Simulation summary

(01-12)-oriented ScBiSe2 surface (R-3m)
functional: r2SCAN+rVV10
surface energy: 0.37 J/m2

ZrTiW4 (F-43m), (211) surface
functional: r2SCAN meta-GGA
surface energy: 3.23 J/m2

(201)-oriented Y2BaTe4 surface (Pnma)
functional: r2SCAN meta-GGA
remark: may be polar
surface energy: 0.58 J/m2

(0001)-oriented ZnBaSiO4 surface (P63)
functional: r2SCAN+rVV10
remark: may be polar
surface energy: 1.25 J/m2

(101)-oriented ZnPt4Sr2Si3 surface (P-4m2)
functional: r2SCAN meta-GGA
surface energy: 1.06 J/m2

(100)-oriented RhBiS surface (P213)
functional: r2SCAN+rVV10
surface energy: 1.12 J/m2

(010)-oriented Ti2Ge3 surface (Cmce)
functional: r2SCAN meta-GGA
surface energy: 1.40 J/m2

(100)-oriented Tl2SeCl4 surface (P4/mmm)
functional: r2SCAN meta-GGA
surface energy: 0.12 J/m2

(001)-oriented Bi4Zn2Sr3 surface (C2/m)
functional: r2SCAN+rVV10
surface energy: 0.54 J/m2

(001)-oriented NbAsO5 surface (C2/c)
functional: r2SCAN+rVV10
remark: may be polar
surface energy: 1.34 J/m2

(010)-oriented GaBiO3 surface (Pcca)
functional: r2SCAN+rVV10
remark: may be polar
surface energy: 2.20 J/m2

(01-13)-oriented Cd2Na7 surface (P-3m1)
functional: r2SCAN+rVV10
surface energy: 0.32 J/m2

BaSi2B2O8 (Pnma), (001) surface
functional: r2SCAN meta-GGA
surface energy: 0.88 J/m2

(20-1)-oriented PtZr2Si2 surface (C2/m)
functional: r2SCAN meta-GGA
surface energy: 1.88 J/m2

Zr5TiN6 (C2/m), (131) surface
functional: r2SCAN meta-GGA
surface energy: 1.53 J/m2

(22-1)-oriented Cu2SiTe2Se surface (Cc)
functional: r2SCAN+rVV10
remark: may be polar
surface energy: 0.53 J/m2